Calculated properties

4H-silicon carbide, Ga_Si-Sc_Si pair, minimum-energy configuration at every charge state by HSEsol (remark: the spin is unsure; not checked against measurements) → lowest principal elastic dipole moment at charge 0 (positive sign: defect expands the lattice) 12.1 eV, P2 (q = 0), elastic dipole tensor eigenvalue with P1 ≤ P2 ≤ P3 (positive for expansion) 21.5 eV, largest eigenvalue of the defect force-dipole tensor at charge 0 (positive when the defect expands the lattice) 21.7 eV